DFT results

w-aluminium nitride, complex formed by Ge substituting for Al and C substituting for N, charge -1, spin 1/2, about Cs symmetry, nucleus: Al with 4 N at 1.88 to 1.90 Å, 5.23 Å from the atom with the most spin, mean of 2 alike by PBEsol on HSE06 geometries (remark: this charge is never the stable one) → quadrupole coupling constant CQ(²⁷Al) 1.80 MHz, local spin population from Voronoi analysis 0.004 electrons